Computed values

TiS2 in I4_1/amd, substitutional I on the S site, 1-in-16 replacement by DFT-PBEsol => substitution energy 0.1 eV
Ba2LaRhO6 in Fm-3m, substitutional Cl on the O site, 1-in-18 replacement by DFT-PBEsol => substitution energy 0.9 eV
D022 VAl3 in I4/mmm, Ta substituting for Al (site 2 of 2), 1 in 27 by optB86b-vdW (remark: doubtful: it includes the strain energy of another functional's geometry) => substitution energy 1.6 eV
Sc3In5 in Cmmm, substitutional Ga on the In site (site 3 of 3), 1-in-20 replacement by DFT-HSE06 => substitution energy 0.0 eV
NiIn6 in P4/mmm, substitutional Al on the In site (site 3 of 3), 1-in-24 replacement by r2SCAN+SOC (remark: doubtful: it includes the strain energy of another functional's geometry) => substitution energy 0.0 eV
orthorhombic Cu2GeSe3, substitutional Bi on the Se site (next to 3 Cu and 1 Ge), 1-in-15 replacement by DFT-PBEsol (remark: doubtful: it relaxed to a cell whose proportions differ from the given one's by over 8%) => substitution energy 1.6 eV
Cs2RbAlCl6 in Fm-3m, substitutional Ba on the Rb site, 1-in-4 replacement by SevenNet-0 (machine-learned potential) => substitution energy -2.3 eV
Ba2Cu4AsSb3 in C222, substitutional P on the Sb site (4-fold site), 1-in-9 replacement by DFT-r2SCAN => substitution energy -0.1 eV
pyrite-type RuO2, substitutional P on the Ru site, 1-in-8 replacement by r2SCAN-L (remark: doubtful: it includes the strain energy of another functional's geometry) => substitution energy 0.3 eV
4Ha-NbSe2, substitutional Bi on the Se site (site 4 of 4), 1-in-24 replacement by PET-MAD-S 1.6 (machine-learned potential) (remark: doubtful: it includes the strain energy of another functional's geometry) => substitution energy 2.0 eV
YScCu2O4 in P-3m1, Zn substituting for Cu, 1 in 8 by DFT-HSE06 (remark: doubtful: it includes the strain energy of another functional's geometry) => substitution energy 1.3 eV
Ni2ZrGe2 in I4/mmm, substitutional Si on the Ge site, 1-in-10 replacement by DFT-PBEsol => substitution energy -0.7 eV